First-principles data

We ran HSE06 on a C vacancy near the interface of SiO2 on 4H-SiC(11-20) (0.8 Å into the 4H-SiC from interface 2, at a site bonded to 1 O + 3 Si) (remark: one site in one model; not converged with the cell's size; a charge may be bound only by the small cell; an unsure charge correction; this method missed its lab check) and found that its fixed-geometry -3 → -4 level above the valence-band edge of 4H-SiC is 3.50 eV, its Franck-Condon relaxation energy in charge state -4 after the vertical transition from -3 is 0.37 eV, its fixed-geometry -4 → -3 level above the valence-band edge of 4H-SiC is 2.51 eV, its Franck-Condon relaxation energy in charge state -3 after the vertical transition from -4 is 0.62 eV and its configuration coordinate displacement ΔQ for the -3/-4 transition is 1.9 amu^½ Å.